Simulation summary

Compound; Symmetry; Case; Method; Remark; Magnetic moment per atom [μB per atom]
tetragonal GdTe2; P4/nmm, tetragonal; -; PBEsol+SOC; -; 2.29
orthorhombic MnFe3Co2; Cmmm, orthorhombic; -; HSE; -; 2.60
Fe3Co3Ni; R3m; (11-20) surface, 3.7 Å film; r²SCAN; -; 2.22
orthorhombic HfTiV2O8 (010); Cmmm, orthorhombic; slab thickness = 9.9 Å; GGA-PBEsol; -; 0.17
tetragonal PrZnSbO; P4/nmm, tetragonal; -; TASK; -; 0.51
YZnFeO6; P312; -; GGA-PBEsol; doubtful; 0.27
tetragonal MgMnCu2S4 (100); I-42m, tetragonal; slab thickness = 8.0 Å; LDA; -; 0.38
orthorhombic BaYb2NiO5; Immm, orthorhombic; -; r²SCAN; 4f moments left out; 0.22
tetragonal Fe8Ga (110); I4/mmm, tetragonal; slab thickness = 17.9 Å; r2SCAN+rVV10; -; 2.34
orthorhombic Mn4Co3CuZn8; Fmmm, orthorhombic; -; GGA-PBEsol; -; 0.95
WMn2Si; Fm-3m; (110) surface, 10.1 Å film; r²SCAN; -; 0.41
PtPd4Ni4; I4/mmm; -; r²SCAN; -; 0.58
half-Heusler ErAuSn; F-43m, cubic; -; r²SCAN; -; 0.97
orthorhombic LaCoO3 (001); Pnma, orthorhombic; slab thickness = 10.8 Å; r2SCAN+rVV10; -; 0.47
cubic MoMnAs (110); F-43m, cubic; slab thickness = 9.9 Å; GGA-PBEsol; -; 0.17
orthorhombic Fe5As (010); Cmmm, orthorhombic; slab thickness = 11.8 Å; GGA-PBEsol; -; 1.74